DFT results

gaseous Rh(OMe), name: methoxorhodium by ωB97X-D3(BJ) → Rh-O distance 1.895 Å
B-tantalum pentoxide, Znᵢ defect, under the most favourable growth conditions for the dopant, Δμ_Zn = 0 eV relative to the elemental phase by r2SCAN with HSE06 band edges (remark: a lower state may be missing; not checked against measurements) → formation energy with Fermi level at valence band top (charge +2) -6.38 eV, formation energy with Fermi level in mid gap -1.64 eV
TiB2 in P6/mmm, interstitial Al by PBEsol on r2SCAN geometries (remark: not checked against measurements; may not be converged with the cell's size; it pushes an atom of B off its site) → solution energy (against bulk Al) 9.44 eV
surface reaction MoOCl₄(ads) + Al(ads) → MoOCl₃(ads) + AlCl(ads) on Mo(321) by rev-vdW-DF2 (remark: this method puts whole depositions too far uphill) → reaction energy (each species adsorbed separately) -1.16 eV